Simulation summary

1. Sc4SnGeN (space group Cmcm): DFT (r2SCAN) average Bader volume of Sc 11.8 Å³, average Bader volume of Sn 39.1 Å³, average Bader volume of Ge 35.7 Å³, average Bader volume of N 13.8 Å³
2. CaTiPd2 (space group P4/mmm): DFT (r2SCAN) average Bader volume of Ca 13.9 Å³, average Bader volume of Ti 10.2 Å³, average Bader volume of Pd 25.2 Å³
3. Cs2PuTa3O12 (space group R-3m): r2SCAN+U average Bader volume of Cs 37.6 Å³, average Bader volume of Pu 12.9 Å³, average Bader volume of Ta 9.0 Å³, average Bader volume of O 15.0 Å³
4. ZrP2Se (space group Pm): r2SCAN+rVV10 average Bader volume of Zr 13.6 Å³, average Bader volume of P 20.2 Å³, average Bader volume of Se 29.6 Å³
5. Cr2F7 (space group Imma): r2SCAN+U average Bader volume of Cr 7.0 Å³, average Bader volume of F 14.1 Å³
6. Fe2P2O7 (space group P21/c): r2SCAN+U average Bader volume of Fe 10.3 Å³, average Bader volume of P 2.7 Å³, average Bader volume of O 13.7 Å³
7. MgAl2O4 (space group R3m): DFT (r2SCAN) average Bader volume of Mg 4.5 Å³, average Bader volume of Al 3.4 Å³, average Bader volume of O 13.6 Å³
8. ScMgNi2 (space group P4/mmm): DFT (r2SCAN) average Bader volume of Sc 10.5 Å³, average Bader volume of Mg 5.6 Å³, average Bader volume of Ni 21.4 Å³
9. Tm2S3 (space group Ia-3): DFT (r2SCAN) average Bader volume of Tm 14.8 Å³, average Bader volume of S 30.7 Å³
10. B2 MnNi (space group Pm-3m): DFT (r2SCAN) average Bader volume of Mn 11.2 Å³, average Bader volume of Ni 13.7 Å³
11. SnGeTe2 (space group Pnma): r2SCAN+rVV10 average Bader volume of Sn 26.3 Å³, average Bader volume of Ge 27.6 Å³, average Bader volume of Te 39.5 Å³
12. AcB2O4Br (space group P-1): DFT (r2SCAN) average Bader volume of Ac 21.6 Å³, average Bader volume of B 1.5 Å³, average Bader volume of O 14.8 Å³, average Bader volume of Br 35.8 Å³
13. La3Ni4Ga2 (space group C2/m): DFT (r2SCAN) average Bader volume of La 23.1 Å³, average Bader volume of Ni 17.1 Å³, average Bader volume of Ga 19.1 Å³
14. Y8Rh3Pt2 (space group Cmmm): DFT (r2SCAN) average Bader volume of Y 17.6 Å³, average Bader volume of Rh 32.6 Å³, average Bader volume of Pt 40.9 Å³
15. Rb2SrI3Br (space group Immm): r2SCAN+rVV10 average Bader volume of Rb 33.9 Å³, average Bader volume of Sr 18.7 Å³, average Bader volume of I 62.4 Å³, average Bader volume of Br 45.5 Å³
16. SrMgPtAg (space group R3m): DFT (r2SCAN) average Bader volume of Sr 20.7 Å³, average Bader volume of Mg 7.7 Å³, average Bader volume of Pt 37.7 Å³, average Bader volume of Ag 30.4 Å³
17. Ti4TaB6 (space group Cmmm): DFT (r2SCAN) average Bader volume of Ti 9.7 Å³, average Bader volume of Ta 11.4 Å³, average Bader volume of B 10.2 Å³
18. Pu3I7Cl (space group P3m1): r2SCAN+rVV10 average Bader volume of Pu 23.4 Å³, average Bader volume of I 51.2 Å³, average Bader volume of Cl 33.9 Å³
19. HfTa2Mo (space group P4/mmm): DFT (r2SCAN) average Bader volume of Hf 16.7 Å³, average Bader volume of Ta 19.3 Å³, average Bader volume of Mo 18.1 Å³
20. Ni2Pd9Pt (space group P4/mmm): DFT (r2SCAN) average Bader volume of Ni 11.2 Å³, average Bader volume of Pd 14.9 Å³, average Bader volume of Pt 16.9 Å³
21. Ca2Cu4Ga3Ge (space group P-4m2): DFT (r2SCAN) average Bader volume of Ca 13.8 Å³, average Bader volume of Cu 17.2 Å³, average Bader volume of Ga 18.9 Å³, average Bader volume of Ge 20.8 Å³
22. Sc3AuZn8 (space group R3m): DFT (r2SCAN) average Bader volume of Sc 12.0 Å³, average Bader volume of Au 24.3 Å³, average Bader volume of Zn 16.5 Å³
23. NiRe2O8·4H2O (space group P-1): r2SCAN+U+rVV10 average Bader volume of Ni 8.7 Å³, average Bader volume of Re 11.1 Å³, average Bader volume of O 16.8 Å³, average Bader volume of H 1.8 Å³
24. Al8C3N4 (space group R-3m): DFT (r2SCAN) average Bader volume of Al 4.1 Å³, average Bader volume of C 19.7 Å³, average Bader volume of N 18.3 Å³
25. Ta2NbB2 (space group P4/mbm): DFT (r2SCAN) average Bader volume of Ta 13.5 Å³, average Bader volume of Nb 14.0 Å³, average Bader volume of B 11.0 Å³
26. HfCrAl4 (space group Pmma): DFT (r2SCAN) average Bader volume of Hf 17.5 Å³, average Bader volume of Cr 25.6 Å³, average Bader volume of Al 14.1 Å³
27. Ni2IrGa (space group P4/mmm): DFT (r2SCAN) average Bader volume of Ni 10.7 Å³, average Bader volume of Ir 17.2 Å³, average Bader volume of Ga 10.3 Å³
28. YPtCu4 (space group F-43m): DFT (r2SCAN) average Bader volume of Y 13.3 Å³, average Bader volume of Pt 21.9 Å³, average Bader volume of Cu 12.6 Å³
29. C8H6Mn2O6S3 (space group P21/m): r2SCAN+rVV10 average Bader volume of Mn 9.1 Å³, average Bader volume of H 6.4 Å³, average Bader volume of C 10.3 Å³, average Bader volume of O 19.5 Å³, average Bader volume of S 23.1 Å³
30. Pd3ScO6 (space group Cmmm): DFT (r2SCAN) average Bader volume of Pd 13.6 Å³, average Bader volume of Sc 8.6 Å³, average Bader volume of O 10.7 Å³
31. Ca2(BO3)Cl (space group P21/c): DFT (r2SCAN) average Bader volume of Ca 12.3 Å³, average Bader volume of B 1.6 Å³, average Bader volume of O 16.1 Å³, average Bader volume of Cl 29.5 Å³
32. Mg2Zr2Rh3 (space group R-3m): DFT (r2SCAN) average Bader volume of Mg 7.1 Å³, average Bader volume of Zr 14.5 Å³, average Bader volume of Rh 28.4 Å³